Simulation summary

Compound & Functional & Remark & Result \\
\hline
Sn_1 on Mo(211) & transition-state theory on PBEsol with r2SCAN+rVV10's prefactor & the same calculation in r2SCAN+rVV10 missed its lab check on barriers & single-path hopping rate in the second most favorable direction at 25 °C 7.7e-17 s⁻¹; single-path hopping rate in the second most favorable direction at 100 °C 4.2e-11 s⁻¹; single-path hopping rate in the second most favorable direction at 250 °C 0.00015 s⁻¹; single-path hopping rate in the second most favorable direction at 400 °C 0.62 s⁻¹ \\
Na_1 on W(100) & transition-state theory on r2SCAN+rVV10 & this method missed its lab check on barriers; the program warned about an electronic state; the slab's magnetism may be an artefact & single-path hopping rate in the second most favorable direction at 25 °C 1.4e+10 s⁻¹; single-path hopping rate in the second most favorable direction at 100 °C 3.9e+10 s⁻¹ \\
Na_1 on Cu(110) & transition-state theory on RPBE with r2SCAN+rVV10's prefactor & the same calculation in r2SCAN+rVV10 missed its lab check on barriers & single-path hopping rate in the second most favorable direction at 25 °C 630000 s⁻¹; single-path hopping rate in the second most favorable direction at 100 °C 1.3e+07 s⁻¹; single-path hopping rate in the second most favorable direction at 250 °C 4.4e+08 s⁻¹; single-path hopping rate in the second most favorable direction at 400 °C 3.1e+09 s⁻¹ \\
a single Mg adatom on bare InAs(110) & transition-state theory on HSE06//r2SCAN+rVV10 with r2SCAN+rVV10's prefactor & the same calculation in r2SCAN+rVV10 missed its lab check on barriers; the adatom is metastable, as it's lower once it enters or rearranges the surface & single-path hopping rate in the second most favorable direction at 25 °C 3.3e-06 s⁻¹; single-path hopping rate in the second most favorable direction at 100 °C 0.017 s⁻¹; single-path hopping rate in the second most favorable direction at 250 °C 280 s⁻¹; single-path hopping rate in the second most favorable direction at 400 °C 61000 s⁻¹ \\